Simulation summary

GGA-PBE run on (11-20)-oriented L11 CoPt surface, d_slab = 6.8 Å finished: surface formation energy = 1.96 J/m2